Computed values

Crystal	System	Method	Remark	Quadrupole coupling C_Q of ⁶⁷Zn [MHz]
a-InGaZnO4 model prepared by cooling at 270 K/ps	Zn atom (bonded to 4 O; 3.42 Å from the defect) at interstitial H (charge -1; as a hydroxyl; nearest metals Ga at 2.5 Å, Ga at 2.6 Å, Zn at 2.6 Å, Ga at 2.8 Å and Zn at 2.9 Å)	LAK on r2SCAN geometries	such values missed their lab check; a learned potential made the glass; it may ionize in a larger cell; metals trap two of the electrons, and in HSE06 such forms are almost never as stable as charge +1; the sign means little, as η is near 1	20.4